{"compound": "PtF6/CH3CH(CH3)OH thermal ALD process for Pt on Pt(111)", "system": "doses: 10 Pa for 2 s then 100 Pa for 10 s, with 5 s purges", "method": "a mean-field microkinetic model on r2SCAN+rVV10//rev-vdW-DF2 (worse than guessing on published processes)", "remark": "this model missed its lab check; no growth of Pt; that may be false, as this functional puts deposition too far uphill", "net number of Pt atoms deposited per unit area per cycle at 200 °C [atoms/nm²]": 0.00}